Calculated properties

crystal	space group	system	method	remark	result
MnCr2	C2/m	-	r2SCAN meta-GGA	-	volume per atom 11.0 Å^3/atom
YInRu2O7	Imma	-	r2SCAN meta-GGA	not the ground state	net spin moment 0.36 Bohr magnetons per atom
ZnCaAsH	R-3m	-	GGA-PBEsol	-	hole effective mass m_h* harmonically averaged over directions 0.257 m₀
Ti5Co3	P4/mmm	at 6 GPa	PET-OMat-S (machine-learned potential)	-	volume per atom 13.5 Å^3/atom
CuAg2F4	Cmce	+1% biaxial strain in the (001) plane	RS-DDH	-	calculated E_gap 3.50 eV
Zr6RuRh	I4/mmm	-2.4% biaxial strain in the (001) plane	GGA-PBEsol	-	calculated E_gap 0.00 eV
AuRhMg4	Cmmm	-	r2SCAN meta-GGA	-	E_form -0.42 eV per atom
AgY3As2Te2	P-4m2	-	optPBE-vdW	-	E_form -0.94 eV per atom
Ir2Ti	Fd-3m	-	optB88-vdW	-	DOS within ~0.2 eV of E_F 1.323 states/eV per atom; total energy with respect to the Cmmm structure 432.6 meV atom⁻¹
LiPt8	I4/mmm	on the lattice of Pt8Cu	HISS	-	DOS within ~0.2 eV of E_F 0.552 states/eV per atom
Ti3MoC3N	R3m	-1.5% biaxial strain in the (10-10) plane	r2SCAN meta-GGA	-	lattice parameter a 3.052 Å; c-axis length 29.46 Å; mass density 6.144 g cm⁻³; mean NN distance 2.122 Å; minimum first-shell distance around C 2.102 Å; longest C–neighbour distance in the first coordination sphere 2.166 Å
InLuTe3	Cmc2_1	-	rev-vdW-DF2	-	volume per atom 34.8 Å^3/atom